First-principles data

r²SCAN gives the vacancy–H complex (V(Zn)–H(i)) in zinc-blende ZnS (F-43m) (net charge -1 e) (remark: such values missed their lab check, which had only other elements) an initial-state S 2p binding-energy shift from the perfect crystal (one atom 1.9 Å from the defect's centre) of 0.48 eV, an initial-state S 2p binding-energy shift from the perfect crystal (mean over 3 atoms 2.5 Å from the defect's centre) of -1.19 eV, an initial-state Zn 2p binding-energy shift from the perfect crystal (mean over 3 atoms 3.4 Å from the defect's centre) of -0.13 eV, an initial-state Zn 2p binding-energy shift from the perfect crystal (mean over 6 atoms 3.8 Å from the defect's centre) of -0.55 eV and an initial-state Zn 2p binding-energy shift from the perfect crystal (mean over 3 atoms 4.2 Å from the defect's centre) of -0.59 eV.